MgCrCl6 (R-3) by r2SCAN (remark: without LO-TO splitting) => ω_max(Γ) 306 1/cm
ordered InAs0.4Sb0.6 (R3m) by PBEsol (remark: without LO-TO splitting) => ω_max(Γ) 206 1/cm
ordered Sn0.4Ge0.6Se0.2Te0.8 (R3m), -0.8% biaxial strain in the (11-20) plane by r2SCAN+rVV10 (remark: without LO-TO splitting) => ω_max(Γ) 177 1/cm
MgRh5 (R32), +2.4% biaxial strain in the (0001) plane, other dimensions held by PET-OMat-S (machine-learned potential) (remark: without LO-TO splitting) => ω_max(Γ) 301 1/cm
beta-GaS (P63/mmc), +3.38% shear strain between [1-100] and [11-20] by PBEsol+D3 (remark: without LO-TO splitting) => ω_max(Γ) 371 1/cm; vs expt.: unstrained GaS (β, P63/mmc): highest zone-centre phonon 357.6 cm⁻¹ (298 K, A1g mode, Raman)
Mg3Cd3Se5Te (P3m1), -0.8% uniaxial strain along [0001] by PBEsol (remark: without LO-TO splitting) => ω_max(Γ) 304 1/cm
CaLiAs (I4/mmm) by PET-OMAD-S (machine-learned potential) (remark: without LO-TO splitting) => ω_max(Γ) 365 1/cm
KLa2F7 (Cmmm) by PET-MAD-S 1.6 (machine-learned potential) (remark: without LO-TO splitting) => ω_max(Γ) 483 1/cm
K2FeGeTe4 (I-42m), +1% uniaxial strain along [001] by PBEsol (remark: without LO-TO splitting) => ω_max(Γ) 241 1/cm
Au3Ag4 (Immm), +3.6% uniaxial strain along [010] by PBEsol (remark: without LO-TO splitting) => ω_max(Γ) 160 1/cm
BaAg2S2 (I4/mmm) by r2SCAN (remark: without LO-TO splitting) => ω_max(Γ) 267 1/cm
LiTaN2 (I-42d) by PBEsol (remark: without LO-TO splitting) => ω_max(Γ) 919 1/cm